Simulation summary

A Ga atom (bonded to 4 O at 1.82 to 1.87 Å) (the lower in coupling of 2 such) in low-density a-InGaZnO4 model with ρ = 4.75 g·cm⁻³ (quenched, defect-free, sample ID 5) was studied in DFT (r2SCAN) (remark: such values missed their lab check; a learned potential made the glass), where its ⁷¹Ga quadrupole coupling C_Q (eQV_zz/h) equals -12.8 MHz and its asymmetry parameter of the nuclear quadrupole interaction equals 0.89.
Within HSE06 on r2SCAN geometries, a Ga atom (bonded to 4 O; 3.83 Å from the defect) at an O vacancy (charge 0; the missing O was bonded to 1 Ga and 3 Zn; nearest metals Ga at 1.4 Å, Zn at 1.7 Å, Zn at 2.0 Å, Zn at 2.2 Å and In at 2.9 Å) in amorphous In-Ga-Zn-O (In:Ga:Zn = 1:1:2) (remark: such values missed their lab check; a learned potential made the glass) is found to have a ⁷¹Ga quadrupole coupling C_Q (eQV_zz/h) of -14.3 MHz.
Within LAK on r2SCAN geometries, a Ga atom (bonded to 4 O; 3.57 Å from the defect) at an O vacancy (charge 0; the missing O was bonded to 3 Ga; nearest metals Ga at 1.1 Å, Ga at 1.7 Å, Ga at 2.6 Å, Ga at 3.1 Å and Ga at 3.5 Å) in amorphous Ga2O3 (remark: such values missed their lab check; a learned potential made the glass) is found to have a ⁷¹Ga quadrupole coupling C_Q (eQV_zz/h) of 17.2 MHz.
Within LAK on r2SCAN geometries, a Ga atom (with a share of the trapped electrons; neighbours O at 1.85, 1.85, 1.89 and 1.91 Å; nearest metal In at 2.95 Å; 2.2 Å from the defect) at an O vacancy (charge 0; the missing O was bonded to 3 In and 1 Ga; nearest metals In at 2.1 Å, In at 2.1 Å, Ga at 2.2 Å, In at 2.4 Å and In at 2.6 Å) in amorphous In-Ga-Zn oxide (In:Ga:Zn = 3:1:1) (remark: such values missed their lab check; a learned potential made the glass; it may ionize in a larger cell) is found to have a ⁷¹Ga quadrupole coupling C_Q (eQV_zz/h) of 27.6 MHz and an asymmetry parameter of the nuclear quadrupole interaction of 0.56.
Within DFT (r2SCAN), a Ga atom (with a share of the trapped electrons; neighbours O at 1.87, 1.89 and 1.95 Å; nearest metal Zn at 2.57 Å; 1.38 Å from the defect) at an O vacancy (charge 0; the missing O was bonded to 1 In, 1 Ga and 2 Zn; nearest metals Ga at 1.4 Å, Zn at 1.4 Å, In at 2.5 Å, Zn at 2.7 Å and Zn at 3.4 Å) in amorphous In-Ga-Zn-O (In:Ga:Zn = 1:3:2) (remark: such values missed their lab check; a learned potential made the glass) is found to have a ⁷¹Ga quadrupole coupling C_Q (eQV_zz/h) of -24.2 MHz and an asymmetry parameter of the nuclear quadrupole interaction of 0.45.
A Ga atom (neighbours O at 1.83, 1.86 and 1.92 Å; H at 1.55 Å; nearest metal Zn at 2.95 Å; 1.55 Å from the defect) at interstitial H (charge -1; as H on metal; nearest metals Ga at 1.6 Å, Ga at 2.9 Å, Ga at 3.1 Å, In at 3.2 Å and In at 3.2 Å) in amorphous In-Ga-Zn oxide (In:Ga:Zn = 1:4:1) was studied in HSE06 on r2SCAN geometries (remark: such values missed their lab check; a learned potential made the glass; usually not the lowest form at this charge; includes a lasting rearrangement of the glass), where its ⁷¹Ga quadrupole coupling C_Q (eQV_zz/h) equals -23.0 MHz and its asymmetry parameter of the nuclear quadrupole interaction equals 0.62.
A Ga atom (bonded to 5 O at 1.89 to 1.97 Å) (the lower in coupling of 2 such) in amorphous Ga-Zn-O with Ga:Zn = 5:1 (quenched, defect-free, sample ID 1) was studied in LAK on r2SCAN geometries (remark: such values missed their lab check; a learned potential made the glass), where its ⁷¹Ga quadrupole coupling C_Q (eQV_zz/h) equals 11.4 MHz.
A Ga atom (with a share of the trapped electrons; neighbours O at 1.89 and 1.90 Å; H at 1.58 Å; nearest metal Ga at 2.40 Å; 1.3 Å from the defect) at an O vacancy holding one H (charge -1; as H on metal; the missing O was bonded to 2 Ga and 1 Zn; nearest metals Ga at 1.3 Å, Ga at 2.0 Å, Zn at 2.1 Å, Ga at 3.1 Å and Ga at 3.3 Å) in amorphous Ga-Zn-O with Ga:Zn = 2:1 was studied in HSE06 on r2SCAN geometries (remark: such values missed their lab check; a learned potential made the glass; metals trap two of the electrons, and in HSE06 such forms are almost never as stable as charge +1), where its ⁷¹Ga quadrupole coupling C_Q (eQV_zz/h) equals -21.7 MHz and its asymmetry parameter of the nuclear quadrupole interaction equals 0.88.
Within DFT (r2SCAN), a Ga atom (bonded to 4 O; 3.37 Å from the defect) at an O vacancy (charge +2; the missing O was bonded to 3 Ga; nearest metals Ga at 2.0 Å, Ga at 2.1 Å, Ga at 2.2 Å, Zn at 2.7 Å and Zn at 3.1 Å) in amorphous In-Ga-Zn-O (In:Ga:Zn = 1:2:1) (remark: such values missed their lab check; a learned potential made the glass) is found to have a ⁷¹Ga quadrupole coupling C_Q (eQV_zz/h) of -10.5 MHz and an asymmetry parameter of the nuclear quadrupole interaction of 0.74.
A Ga atom (bonded to 4 O; 3.70 Å from the defect) at interstitial H (charge -1; as a hydroxyl; nearest metals Ga at 2.3 Å, Zn at 2.5 Å, Zn at 2.8 Å, Zn at 2.9 Å and Zn at 3.0 Å) in amorphous Ga-Zn-O with Ga:Zn = 1:1 was studied in DFT (r2SCAN) (remark: such values missed their lab check; a learned potential made the glass; metals trap two of the electrons, and in HSE06 such forms are almost never as stable as charge +1; includes a lasting rearrangement of the glass; the sign means little, as η is near 1), where its ⁷¹Ga quadrupole coupling C_Q (eQV_zz/h) equals 19.9 MHz and its asymmetry parameter of the nuclear quadrupole interaction equals 0.98.
A Ga atom (bonded to 4 O at 1.81 to 1.94 Å) in amorphous Ga-Zn oxide (Ga:Zn = 1:2) (defect-free, quenched sample 1) was studied in DFT (r2SCAN) (remark: such values missed their lab check; a learned potential made the glass), where its ⁷¹Ga quadrupole coupling C_Q (eQV_zz/h) equals -19.2 MHz and its asymmetry parameter of the nuclear quadrupole interaction equals 0.85.
A Ga atom (bonded to 4 O; 3.65 Å from the defect) at interstitial H (charge -1; as H on metal; nearest metals In at 1.8 Å, In at 2.0 Å, Ga at 2.4 Å, In at 2.9 Å and In at 3.5 Å) in amorphous In-Ga-O with In:Ga = 3:1 was studied in HSE06 on r2SCAN geometries (remark: such values missed their lab check; a learned potential made the glass; usually not the lowest form at this charge; includes a lasting rearrangement of the glass), where its ⁷¹Ga quadrupole coupling C_Q (eQV_zz/h) equals 22.5 MHz.
Within HSE06 on r2SCAN geometries, a Ga atom (bonded to 5 O at 1.86 to 2.08 Å) in amorphous In-Ga oxide (In:Ga = 1:2) (defect-free, quenched sample 2) (remark: such values missed their lab check; a learned potential made the glass) is found to have a ⁷¹Ga quadrupole coupling C_Q (eQV_zz/h) of -16.2 MHz.
A Ga atom (bonded to 5 O at 1.91 to 1.98 Å) in amorphous In-Ga-O with In:Ga = 1:5 (quenched, defect-free, sample ID 1) was studied in LAK on r2SCAN geometries (remark: such values missed their lab check; a learned potential made the glass), where its ⁷¹Ga quadrupole coupling C_Q (eQV_zz/h) equals 14.9 MHz.
Within r2SCAN with semicore states, a Ga atom (bonded to 5 O at 1.83 to 2.08 Å) in amorphous In-Ga-Zn-O (In:Ga:Zn = 4:1:1) (quenched, defect-free, sample ID 3) (remark: such values missed their lab check; a learned potential made the glass) is found to have a ⁷¹Ga quadrupole coupling C_Q (eQV_zz/h) of 14.2 MHz.
Within HSE06 on r2SCAN geometries, a Ga atom (bonded to 4 O; to 5 O without the defect; 2.48 Å from the defect) at an O vacancy holding one H (charge +1; as H on metal; the missing O was bonded to 1 In and 3 Ga; nearest metals Ga at 1.8 Å, In at 2.0 Å, Ga at 2.5 Å, Ga at 2.7 Å and Ga at 3.0 Å) in amorphous In-Ga-O with In:Ga = 1:1 (remark: such values missed their lab check; a learned potential made the glass) is found to have a ⁷¹Ga quadrupole coupling C_Q (eQV_zz/h) of -14.2 MHz.